According to CHGNet 0.3.0 (machine-learned potential), MoZrTi2O8 (P422) has a shear modulus (Hill average) of 39.32 GPa, a Young's modulus (Hill average) of 111.8 GPa, an elastic constant C11 of 309.9 GPa, an elastic constant C12 of 211.3 GPa, an elastic constant C13 of 174.3 GPa and an elastic constant C33 of 393.8 GPa.

According to GGA-PBEsol, SrHfTeO6 (P312) (in the unit cell of SrPtTeO6) has a shear modulus (Hill average) of 43.39 GPa, a Young's modulus (Hill average) of 115.4 GPa, an elastic constant C11 of 231.1 GPa, an elastic constant C12 of 133.4 GPa and an elastic constant C13 of 69.18 GPa.

At the r²SCAN level, Ba2Ag2HfS5 (C2/m) shows a shear modulus (Hill average) of 28.11 GPa, a Young's modulus (Hill average) of 73.18 GPa, a Poisson's ratio (Hill average) of 0.302, a longitudinal speed of sound in a polycrystal of 4.149 km/s and a transverse speed of sound in a polycrystal of 2.212 km/s.

Experimentally, Ta0.2W0.8 (alloy, Im-3m) has a Young's modulus of 321 GPa (polycrystal, powder metallurgy, read from smoothed curve). At the EAM (force field) level, TaW4 (I4/m) shows a shear modulus (Hill average) of 135.6 GPa, a Young's modulus (Hill average) of 350.2 GPa, an elastic constant C11 of 458.3 GPa, an elastic constant C12 of 185.6 GPa, an elastic constant C13 of 197.1 GPa and an elastic constant C33 of 445.9 GPa.

According to MEAM (force field), Mn5Fe3 (Cmmm) has a shear modulus (Hill average) of 44.09 GPa, a Young's modulus (Hill average) of 120.3 GPa, a Poisson's ratio (Hill average) of 0.365, a longitudinal speed of sound in a polycrystal of 5.243 km/s, a transverse speed of sound in a polycrystal of 2.420 km/s and an elastic Debye temperature of 352.6 K.

According to SevenNet-l3i5 (machine-learned potential), Pt10AlGaAs2 (I4/mmm) has a shear modulus (Hill average) of 46.29 GPa, a Young's modulus (Hill average) of 128.8 GPa, an elastic constant C11 of 260.7 GPa, an elastic constant C12 of 161.6 GPa, an elastic constant C13 of 176.2 GPa and an elastic constant C33 of 234.5 GPa.

According to PET-OMat-S (machine-learned potential), NbW6Al (R-3m) has a shear modulus (Hill average) of 92.54 GPa, a Young's modulus (Hill average) of 247.3 GPa, an elastic constant C11 of 396.2 GPa, an elastic constant C12 of 194.3 GPa, an elastic constant C13 of 168.1 GPa and an elastic constant C33 of 414.8 GPa.

At the PET-OMat-S (machine-learned potential) level, HgZn6Se7 (R3m) shows a shear modulus (Hill average) of 24.48 GPa, a Young's modulus (Hill average) of 63.66 GPa, an elastic constant C11 of 90.12 GPa, an elastic constant C12 of 35.87 GPa, an elastic constant C13 of 31.46 GPa and an elastic constant C33 of 101.0 GPa.

At the SevenNet-l3i5 (machine-learned potential) level, SrNiGa2 (Cmcm) shows a shear modulus (Hill average) of 18.52 GPa, a Young's modulus (Hill average) of 49.92 GPa, a Poisson's ratio (Hill average) of 0.347, a longitudinal speed of sound in a polycrystal of 3.756 km/s, a transverse speed of sound in a polycrystal of 1.816 km/s and an elastic Debye temperature of 219.8 K.

At the SevenNet-l3i5 (machine-learned potential) level, GdCuAl4Ge2 (R-3m) shows a shear modulus (Hill average) of 23.94 GPa, a Young's modulus (Hill average) of 65.62 GPa, an elastic constant C11 of 122.0 GPa, an elastic constant C12 of 66.51 GPa, an elastic constant C13 of 66.26 GPa and an elastic constant C33 of 116.1 GPa.

According to r²SCAN, Hg3Zn5S6Te2 (P3m1) has a shear modulus (Hill average) of 22.54 GPa, a Young's modulus (Hill average) of 60.17 GPa, an elastic constant C11 of 89.95 GPa, an elastic constant C12 of 45.86 GPa, an elastic constant C13 of 40.38 GPa and an elastic constant C33 of 115.9 GPa.

At the SevenNet-l3i5 (machine-learned potential) level, Na4BaAs2 (R-3m) shows a shear modulus (Hill average) of 13.53 GPa, a Young's modulus (Hill average) of 34.61 GPa, an elastic constant C11 of 47.59 GPa, an elastic constant C12 of 20.61 GPa, an elastic constant C13 of 15.34 GPa and an elastic constant C33 of 39.69 GPa.